Calculated properties

[LDA] hexagonal CuGaHf in No. 187: mean density of states in a window of roughly ±0.4 eV centred on EF = 0.412 states/eV per atom
[HSE06] orthorhombic Ca3Ge2Mg3O2 in No. 42: mean density of states in a window of roughly ±0.4 eV centred on EF = 0.059 states/eV per atom, ΔE_mix vs. Imma Ca3GeO and Imma Mg3GeO = 27.25 meV/atom